Computed values

* ordered Cs$_{3}$Ta$_{0.5}$Nb$_{0.5}$Se$_{4}$ (space group #215), lattice fixed to that of Cs$_{6}$TaNbPo$_{8}$: DFT (PBEsol) direction-averaged hole mass m$_{h}$ (harmonic mean) 1.900 m_e, median of the energy distribution of optical transitions 5.090 eV